First-principles data

interstitial H near the interface of SiO2 on relaxed Si0.5Ge0.5(001) (located 1.0 Å inside the amorphous SiO2 layer from interface 2, coordinated by 1 Ge + 1 Si at charge +1 and by 1 Si at charge -1) was studied in r2SCAN meta-GGA (remark: one site in one model; a metastable level in HSE06; the same calculation in HSE06 missed its lab check), where its transition level above valence band of Si0.5Ge0.5 (+1/0) equals 0.33 eV and its transition level above valence band of Si0.5Ge0.5 (0/-1) equals 0.32 eV.
V_Si near the fully strained Si0.5Ge0.5/Si(001) heterointerface (Δz = 2.0 Å into Si from interface 1, site with coordination 4 (all Si)) was studied in r2SCAN meta-GGA (remark: one site in one model; a nearby site is lower; a lower state of another sort isn't counted; the same calculation in HSE06 missed its lab check), where its transition level above valence band of Si0.5Ge0.5 (0/-1) equals 0.08 eV and its transition level above valence band of Si0.5Ge0.5 (-1/-2) equals 0.13 eV.